First-principles data

Within PBEsol, Ta₇W₅ in Cmmm is found to have an average DOS within approximately ±0.4 eV of the Fermi level of 0.822 states/eV per atom.
Within r²SCAN, HfZr3STe7 in P3m1 is found to have an average DOS within approximately ±0.4 eV of the Fermi level of 0.252 states/eV per atom.
Within r²SCAN, AlFe₂Zn in I4/mmm (magnetic ordering: ferromagnetic) is found to have an average DOS within approximately ±0.4 eV of the Fermi level of 0.501 states/eV per atom, a spin polarisation of the electronic states near the Fermi level of -34.45 % and a maximum site-projected spin moment of 2.705 μB.
Fe₂Hf₃Ni in I4/mmm (I4/mmm configuration, 67% heteroatomic pairs) was studied in vdW-DF3-opt1, where its average DOS within approximately ±0.4 eV of the Fermi level equals 0.780 states/eV per atom and its configurational energy (P4/mmm ordering taken as zero) equals 4.557 meV atom⁻¹.